rhombohedral IGZO (ZnInGaO$_{4}$) in R3m, Ge substitutional on Ga (GeGa), ordered approximant, +1 charged defect, excl. free-carrier scattering, directional avg.; r²SCAN + T-matrix and Boltzmann transport (remark: this method missed its lab check on dopants that give free carriers; the defect's scattering is probably a little low; the real, disordered material conducts heat much less well); κ$_{L}$ at 300 K with 1 × 10¹⁷ defects/cm³: 24.8 W m-1 K-1; phonon heat conductivity for 1 × 10¹⁸ defects per cubic centimetre at 300 K: 24.8 W m-1 K-1; lattice thermal conductivity at 300 K for a defect concentration of 1 × 10¹⁹ cm⁻³: 24.7 W m-1 K-1; lattice thermal conductivity at 300 K for a defect concentration of 1 × 10²⁰ cm⁻³: 24.3 W m-1 K-1; lattice part of the thermal conductivity at 300 K with 1 × 10²¹ defects per cm³: 21.3 W m-1 K-1
α-quartz silicon(IV) oxide, native Si interstitial (Si$_{\mathrm{i}}$), charge +3, spin 1/2, about C1 symmetry, nucleus: O with 3 Si at 1.71 to 1.77 Å, 1.77 Å from the atom with the most spin; DD-PBE0 on HSE06 geometries (remark: this charge is never the stable one); ¹⁷O Fermi contact term: -78.1 MHz; uniaxial hyperfine constant b of the oxygen-17 nucleus (A∥ = a + 2b): -10.4 MHz; ¹⁷O nuclear quadrupole coupling e²Qq/h: 6.00 MHz; local spin population from Voronoi analysis: 0.067 electrons